{"formula": "Cu3Cr9Se16", "sg": "No. 160", "xc": "r2SCAN meta-GGA", "copper 3d occupation number per atom": 9.7, "occupied Cu 3d band center relative to the Fermi level [eV]": -2.12, "chromium 3d occupation number per atom": 4.7, "occupied Cr 3d band center relative to the Fermi level [eV]": -2.16, "selenium 4p occupation number per atom": 4.6, "occupied Se 4p band center relative to the Fermi level [eV]": -3.11}
{"formula": "Ta3Ge", "sg": "No. 86", "xc": "r2SCAN meta-GGA", "tantalum 5d occupation number per atom": 4.0, "occupied Ta 5d band center relative to the Fermi level [eV]": -2.20, "germanium 4s occupation number per atom": 1.2, "occupied Ge 4s band center relative to the Fermi level [eV]": -10.01, "germanium 4p occupation number per atom": 3.0, "occupied Ge 4p band center relative to the Fermi level [eV]": -4.02}
{"formula": "BiPaV2O8", "sg": "No. 119", "xc": "r2SCAN meta-GGA", "bismuth 6s occupation number per atom": 1.8, "occupied Bi 6s band center relative to the Fermi level [eV]": -10.16, "bismuth 6p occupation number per atom": 1.1, "occupied Bi 6p band center relative to the Fermi level [eV]": -6.99, "protactinium 6d occupation number per atom": 1.5, "occupied Pa 6d band center relative to the Fermi level [eV]": -6.11}
{"formula": "KNaTl2O2", "sg": "Cm", "xc": "r2SCAN meta-GGA", "potassium 3p occupation number per atom": 5.9, "occupied K 3p band center relative to the valence band maximum [eV]": -13.62, "thallium 6s occupation number per atom": 1.5, "occupied Tl 6s band center relative to the valence band maximum [eV]": -4.49, "thallium 6p occupation number per atom": 1.0, "occupied Tl 6p band center relative to the valence band maximum [eV]": -1.96}
{"formula": "Co3RuGa4", "sg": "Pmmm", "xc": "r2SCAN meta-GGA", "cobalt 3d occupation number per atom": 8.0, "occupied Co 3d band center relative to the Fermi level [eV]": -1.76, "ruthenium 4d occupation number per atom": 7.6, "occupied Ru 4d band center relative to the Fermi level [eV]": -2.49, "gallium 4s occupation number per atom": 1.0, "occupied Ga 4s band center relative to the Fermi level [eV]": -7.73}
{"formula": "RaPb4Se5", "sg": "No. 71", "xc": "r2SCAN+rVV10", "lead 6s occupation number per atom": 2.0, "occupied Pb 6s band center relative to the valence band maximum [eV]": -7.31, "lead 6p occupation number per atom": 1.6, "selenium 4p occupation number per atom": 4.8, "occupied Se 4p band center relative to the valence band maximum [eV]": -1.95}
{"formula": "Ba2Au3Sn", "sg": "Pmm2", "xc": "r2SCAN meta-GGA", "tin 5p occupation number per atom": 3.4, "occupied Sn 5p band center relative to the Fermi level [eV]": -2.12}
{"formula": "AcScPd2Ga2", "sg": "No. 164", "xc": "r2SCAN meta-GGA", "palladium 4d occupation number per atom": 9.2, "occupied Pd 4d band center relative to the Fermi level [eV]": -3.45, "gallium 4s occupation number per atom": 1.2, "occupied Ga 4s band center relative to the Fermi level [eV]": -6.54, "gallium 4p occupation number per atom": 2.3, "occupied Ga 4p band center relative to the Fermi level [eV]": -2.42}